Simulation summary

| compound | space group | case | theory | remark | surface energy [J m⁻²] |
|---|---|---|---|---|---|
| (21-30) Y3NiAl3Si2 surface | P-62m, no. 189 | without spin polarization | DFT (r2SCAN) | - | 1.36 |
| (001) Zr3Te surface | Amm2, no. 38 | - | DFT (r2SCAN) | - | 0.34 |
| HfNi4Be2Si2 | P4/mmm | (112) surface, no spin | DFT (r2SCAN) | - | 2.14 |
| (01-13) V4N surface | P3121, no. 152 | - | DFT (r2SCAN) | - | 2.66 |
| (130) TmNi2RuBe2 surface | Cmmm, no. 65 | without spin polarization | DFT (r2SCAN) | - | 2.32 |
| (0001) Sc3InB4 surface | P-6m2, no. 187 | - | DFT (r2SCAN) | - | 1.30 |
| (311) indium(II) sulfide surface | Fm-3m, no. 225 | - | r2SCAN+rVV10 | perhaps lowered by a distortion | 0.23 |
| B2 YRh | Pm-3m | (110) surface | DFT (r2SCAN) | - | 1.41 |
| (221) MgHf3N surface | Pm-3m, no. 221 | - | DFT (r2SCAN) | - | 1.98 |
| (11-20) BaCuAlSi2S7 surface | P31, no. 144 | - | DFT (r2SCAN) | may be polar | 0.47 |